First-principles data

[DFT-PBEsol] CsLiZnO2 (P3m1, #156) (remark: without LO-TO splitting): highest phonon wavenumber at q = 0 (without LO–TO splitting) = 542 cm⁻¹
[HSE12s] dicobalt boride (Co2B) (I4/mcm, #140), at p = 8 GPa (remark: doubtful: it relaxed to a cell whose proportions differ from the given one's by over 8%; without LO-TO splitting): highest phonon wavenumber at q = 0 (without LO–TO splitting) = 486 cm⁻¹
[DFT-r2SCAN] antiperovskite La3InO (Pm-3m), +1.5% uniaxial strain along [110] (remark: without LO-TO splitting): highest phonon wavenumber at q = 0 (without LO–TO splitting) = 333 cm⁻¹
[SevenNet-0 (machine-learned potential)] Sr3Ga2S6 (I4/mmm, #139) (remark: without LO-TO splitting): highest phonon wavenumber at q = 0 (without LO–TO splitting) = 388 cm⁻¹